## Ga6 Pd1 Y1 (P4/mmm, no. 123)
GGA-PBEsol results
remark: without LO-TO splitting
ω_max(Γ): 278 cm-1

## Cd1 Se2 Te2 Zn3 (R3m, no. 160), uniaxial strain ε = +0.75% along [112̄0]
r²SCAN results
lowest ω_opt(Γ) (< 0 if imaginary): 28.41 cm-1